When tetragonal Ni4HfP2 (P42/mnm, tetragonal) is calculated with PET-OMat-S (machine-learned potential), the atomic volume is 12.1 Å3/atom. When a neutral Pd-on-Ni antisite (next to 5 Ni and 7 Pd) in PdNi (C2/m) (24-atom cell, Ni-rich) is calculated with PBEsol, the ΔE_f is -0.01 eV. When PtPdGeSi (Pmc21) is calculated with PET-MAD-S 1.6 (machine-learned potential), the K_0 is 148 GPa. When the (111) surface of L12 AgPt3 (Pm-3m) (6.8 Å film) is calculated with RPBE, the work function φ is 5.22 eV. When fluorite-type cobalt disilicide is calculated with r²SCAN, the average DOS within approximately ±0.2 eV of the Fermi level is 0.323 states/eV per atom and the average electron speed at the Fermi level is 7.856 10⁵ m/s. We ran SevenNet-0 (machine-learned potential) on Ni4Pt2GeSi5 (Pm) and found that its atomic volume is 13.1 Å3/atom. When an Al dopant on a Ge site (AlGe) in half-Heusler PtTiGe (substitution level 1/8) is calculated with MACE-MPA-0 (machine-learned potential), the substitutional energy is -0.13 eV. We ran HSE06 on a neutral Ga vacancy (VGa) in spinel zinc gallate (Fd-3m, cubic) (28 atoms/cell) and found that its calculated maximum gap around the Fermi energy is 2.121 eV, its calculated HOMO-LUMO gap is 0.000 eV, its total magnetic moment per cell is 3 Bohr magnetons and its maximum site-projected spin moment is 0.420 Bohr magnetons. When an atomically thin sheet of monoclinic Sn3Ti2S10 (C2/m, monoclinic) (2L) is calculated with MACE-MPA-0+D3(BJ) (machine-learned potential), the cleavage energy E_cl is 0.43 J m⁻². We ran SevenNet-0 (machine-learned potential) on monoclinic Y2GeSiO7 (Cm, monoclinic) and found that its shear modulus (VRH average) is 49.45 GPa and its modulus of elasticity (Hill average) is 131.6 GPa. We ran r²SCAN on a neutral Mg antisite on the vanadium site (Mg_V) in monoclinic MgV2O6 (magnesium metavanadate) (C2/m, monoclinic) (27 atoms/cell) and found that its average outward relaxation of the first-neighbor shell around the defect is -0.017 angstrom and its maximum displacement of a host atom from its unrelaxed position is 0.991 angstrom. We ran PET-MAD-S 1.6 (machine-learned potential) on trigonal Al2Ga2Sb3As (P3m1, trigonal) and found that its atomic volume is 27.5 Å3/atom. When the (010) surface of ZnGeN2 (P21/c) (12.7 Å film) is calculated with PBEsol, the surface energy per unit area is 1.42 J m⁻². When CsCl-type CoSi (Pm-3m) is calculated with PBEsol, the lattice parameter along the a axis is 2.753 angstrom. When trigonal K9Te3H2F (P-3m1, trigonal) is calculated with PBE (remark: doubtful: it includes the strain energy of another functional's geometry), the ΔH_mix relative to K3TeF (Pm-3m) and K3TeH (Pm-3m) is -1.326 meV atom⁻¹. When rhombohedral MoTiLi2O6 (R3, rhombohedral) is calculated with revPBE (remark: doubtful: it includes the strain energy of another functional's geometry), the E_form is -2.20 eV/atom. When the (010) facet of orthorhombic NiCoB (Ima2, orthorhombic) (7.4 Å thick) is calculated with r²SCAN, the average DOS within approximately ±0.2 eV of the Fermi level is 0.582 states/eV per atom, the near-E_F spin polarization is -53.61 % and the maximum site-projected spin moment is 1.661 Bohr magnetons. We ran PBEsol on monoclinic Cd6Se3Te2S (Cm, monoclinic) and found that its E_form is -0.50 eV/atom. When the (100) facet of monoclinic LiNiO2 (lithium nickel oxide) (C2/m, monoclinic) (4.8 Å thick) is calculated with PBE, the magnetic moment is 0.25 μ_B/atom. When a (111) thin film of Au3Li (thickness of about 9 Å, with substitution of the outermost Au by Hg) is calculated with LDA, the calculated VBM–CBM gap is 0.00 eV. When the (100) facet of tetragonal ScPO4 (scandium phosphate) (I-4, tetragonal) (14.3 Å thick) is calculated with PBEsol, the ionization potential is 6.86 eV. When the (010) facet of H-lanthanum borate (P21/m, monoclinic) (5.1 Å thick) is calculated with LDA, the EA is 3.17 eV. We ran PBEsol on the (001) surface of theta-CuGa2 (P4/mmm) (5.8 Å film) and found that its calculated VBM–CBM gap is 0.00 eV. When the (110) facet of cubic GaSc (Pm-3m, cubic) (4.7 Å thick) is calculated with PBE, the surface energy per unit area is 1.16 J m⁻².